Calculated properties

Calculations on RbLi2NbS4 in I-42m with r2SCAN+rVV10 yield an average Bader charge of Rb of 0.81 e, an average Bader charge of Li of 0.90 e, an average Bader charge of Nb of 1.98 e and an average Bader charge of S of -1.15 e.

With r2SCAN meta-GGA, we obtain for TiNi2Na2S4 in C2/m an average Bader charge of Na of 0.87 e, an average Bader charge of Ni of 0.44 e, an average Bader charge of Ti of 1.77 e and an average Bader charge of S of -1.10 e.

Calculations on AlIn2Pd8 in Immm with r2SCAN meta-GGA yield an average Bader charge of Pd of -0.44 e, an average Bader charge of In of 0.80 e and an average Bader charge of Al of 1.92 e.

Calculations on Ca(NH2)2 in P21/c with r2SCAN meta-GGA yield an average Bader charge of Ca of 1.57 e, an average Bader charge of N of -1.39 e and an average Bader charge of H of 0.30 e.

Calculations on SnTaRu2 in I4/mmm with r2SCAN meta-GGA yield an average Bader charge of Ru of -0.89 e, an average Bader charge of Ta of 1.36 e and an average Bader charge of Sn of 0.42 e.

With r2SCAN meta-GGA, we obtain for ZnRu6Nb5 in Cmmm an average Bader charge of Nb of 1.18 e, an average Bader charge of Ru of -1.02 e and an average Bader charge of Zn of 0.23 e.

With r2SCAN meta-GGA, we obtain for K3RhV2O8 in P-3m1 an average Bader charge of K of 0.86 e, an average Bader charge of Rh of 1.57 e, an average Bader charge of V of 2.21 e and an average Bader charge of O of -1.07 e.

Calculations on C4H16Cl4CuN2O2 in C2/c with r2SCAN+rVV10 yield an average Bader charge of N of -1.12 e, an average Bader charge of H of 0.32 e, an average Bader charge of Cu of 0.98 e, an average Bader charge of C of 0.28 e, an average Bader charge of O of -1.23 e and an average Bader charge of Cl of -0.65 e.

Calculations on Sr2InSnSe5 in Cmc21 with r2SCAN+rVV10 yield an average Bader charge of Sr of 1.53 e, an average Bader charge of In of 1.10 e, an average Bader charge of Sn of 1.07 e and an average Bader charge of Se of -1.05 e.

With r2SCAN+rVV10, we obtain for C4H8N2O4 in Pbca an average Bader charge of C of 1.23 e, an average Bader charge of H of 0.33 e, an average Bader charge of O of -1.23 e and an average Bader charge of N of -1.32 e.

Calculations on Ra(IO3)2 in C2/c with r2SCAN meta-GGA yield an average Bader charge of Ra of 1.74 e, an average Bader charge of I of 2.64 e and an average Bader charge of O of -1.17 e.

With r2SCAN meta-GGA, we obtain for perovskite PdSrH3 an average Bader charge of Sr of 1.47 e, an average Bader charge of Pd of -0.32 e and an average Bader charge of H of -0.38 e.

With r2SCAN meta-GGA, we obtain for Pb4Sr5 in Pnma an average Bader charge of Sr of 1.32 e and an average Bader charge of Pb of -1.66 e.

With r2SCAN+U+rVV10, we obtain for MnCl4 in P2/c an average Bader charge of Mn of 1.63 e and an average Bader charge of Cl of -0.41 e.

With r2SCAN+rVV10, we obtain for U3PaCs4S12 in Im-3m an average Bader charge of Cs of 0.81 e, an average Bader charge of Pa of 2.34 e, an average Bader charge of U of 2.18 e and an average Bader charge of S of -1.01 e.

Calculations on AuCu3S2 in P1 with r2SCAN meta-GGA yield an average Bader charge of Cu of 0.48 e, an average Bader charge of Au of -0.01 e and an average Bader charge of S of -0.71 e.